## Sc2Pd8Si3As2 [Cmce]
r2SCAN results
D_calc: 8.04 g/cc
energy above the lowest-energy combination of other phases: 50 meV/atom
atomization energy per atom: 4.89 eV/atom
total DOS at the Fermi energy: 0.31 per eV per atom

## cubic CoGe
r2SCAN results
D_calc: 9.05 g/cc
energy above the lowest-energy combination of other phases: 84 meV/atom
atomization energy per atom: 4.32 eV/atom
total DOS at the Fermi energy: 0.25 per eV per atom
observed: CoGe (Ni3Sn4 type, C2/m): density 8.24 g/cm³ (pycnometric)

## CsNi2Sb2 [#139]
r2SCAN+rVV10 results
D_calc: 6.16 g/cc
atomization energy per atom: 3.48 eV/atom
total DOS at the Fermi energy: 0.522 per eV per atom

## IrSbP [P21/c]
r2SCAN+rVV10 results
D_calc: 10.31 g/cc
energy above the lowest-energy combination of other phases: -12 meV/atom
atomization energy per atom: 5.26 eV/atom

## KW5ReAsTe7 [#1]
r2SCAN results
D_calc: 9.03 g/cc
energy above the lowest-energy combination of other phases: 89 meV/atom
atomization energy per atom: 4.64 eV/atom
total DOS at the Fermi energy: 0.38 per eV per atom

## IrPt3Si2 [#47]
r2SCAN results
D_calc: 15.24 g/cc
atomization energy per atom: 6.37 eV/atom
total DOS at the Fermi energy: 0.164 per eV per atom

## Ge2TeI2 [#166]
rev-vdW-DF2 results
D_calc: 5.44 g/cc
energy above the lowest-energy combination of other phases: 19 meV/atom

## Ti17S18 [C2]
r2SCAN results
D_calc: 4.30 g/cc
energy above the lowest-energy combination of other phases: 38 meV/atom
atomization energy per atom: 5.41 eV/atom
total DOS at the Fermi energy: 0.16 per eV per atom

## Sc4C2SCl [#166]
r2SCAN results
D_calc: 3.62 g/cc
energy above the lowest-energy combination of other phases: -17 meV/atom
atomization energy per atom: 5.94 eV/atom
total DOS at the Fermi energy: 0.25 per eV per atom

## Cu5AlS4 [#82]
r2SCAN results
D_calc: 3.91 g/cc
energy above the lowest-energy combination of other phases: 146 meV/atom
atomization energy per atom: 3.86 eV/atom

## Ti2NbAu2B4 [P21/m]
r2SCAN results
D_calc: 9.82 g/cc
energy above the lowest-energy combination of other phases: 75 meV/atom
atomization energy per atom: 6.00 eV/atom
total DOS at the Fermi energy: 0.39 per eV per atom

## Bi5Zr5Se16 [Cm]
rev-vdW-DF2 results
D_calc: 6.53 g/cc
total DOS at the Fermi energy: 0.29 per eV per atom

## Pd2GaSn3 [#166]
r2SCAN results
D_calc: 8.31 g/cc
energy above the lowest-energy combination of other phases: 30 meV/atom
atomization energy per atom: 3.83 eV/atom
total DOS at the Fermi energy: 0.37 per eV per atom

## CsSc3Os2Sn [#139]
r2SCAN results
D_calc: 7.21 g/cc
energy above the lowest-energy combination of other phases: 95 meV/atom
atomization energy per atom: 5.00 eV/atom
total DOS at the Fermi energy: 0.48 per eV per atom

## HgCd2SeS2 [Cmc21]
r2SCAN+rVV10 results
D_calc: 5.98 g/cc
energy above the lowest-energy combination of other phases: 29 meV/atom
atomization energy per atom: 2.62 eV/atom

## Co2TcO4(OH)3 [P21/m]
r2SCAN+U+rVV10 results
D_calc: 3.50 g/cc
energy above the lowest-energy combination of other phases: 24 meV/atom

## ThSi [#63]
r2SCAN+rVV10 results
D_calc: 8.92 g/cc
energy above the lowest-energy combination of other phases: 15 meV/atom
atomization energy per atom: 6.30 eV/atom
total DOS at the Fermi energy: 0.58 per eV per atom
observed: ThSi (Pnma): density 8.962 g/cm³ (X-ray)

## ordered CsGa0.5Al0.5Se1.5S0.5 [#15]
r2SCAN results
D_calc: 4.20 g/cc
energy above the lowest-energy combination of other phases: 31 meV/atom
atomization energy per atom: 3.59 eV/atom

## Fe12SbO4(PO4)7 [#1]
r2SCAN+U results
D_calc: 4.07 g/cc
energy above the lowest-energy combination of other phases: 33 meV/atom

## MgIn8 [I4/mmm]
r2SCAN+rVV10 results
D_calc: 7.00 g/cc
energy above the lowest-energy combination of other phases: 11 meV/atom
atomization energy per atom: 2.58 eV/atom
total DOS at the Fermi energy: 0.34 per eV per atom

## CsLa2Ir2Si8 [Cmmm]
r2SCAN results
D_calc: 6.04 g/cc
energy above the lowest-energy combination of other phases: 147 meV/atom
atomization energy per atom: 5.19 eV/atom
total DOS at the Fermi energy: 0.33 per eV per atom

## ZnTeO4 [P2/c]
r2SCAN results
D_calc: 6.38 g/cc
atomization energy per atom: 3.77 eV/atom

## Li2ZrN2 [P-3m1]
r2SCAN results
D_calc: 4.37 g/cc
energy above the lowest-energy combination of other phases: -114 meV/atom
atomization energy per atom: 5.00 eV/atom

## Pb2TiO4 [#135]
r2SCAN+U results
D_calc: 7.66 g/cc
energy above the lowest-energy combination of other phases: 14 meV/atom